Calculations on C-site Zn in 4H-SiC [P63mc] (4H, C(h) site, neutral charge state, 2 unpaired electrons, directionally averaged) with PBEsol (partly with r2SCAN force constants) + T-matrix and Boltzmann transport (remark: the same calculation in r2SCAN missed its lab check; leaves out scattering by the defect's spin or reorientation; may not be converged in the phonon mesh; from a small supercell, whose images affect the defect strongly; sensitive to a small gap between the defect's levels) yield a lattice thermal conductivity at 300 K for a defect concentration of 1 × 10¹⁷ cm⁻³ of 419 W/m·K, a 300 K lattice thermal conductivity at a defect density of 1E18 cm-3 of 378 W/m·K, a lattice thermal conductivity κ_l (300 K, 1e19 defects/cm³) of 259 W/m·K and a lattice heat conductivity for 1 × 10²⁰ defects per cubic centimetre at 300 K of 117 W/m·K.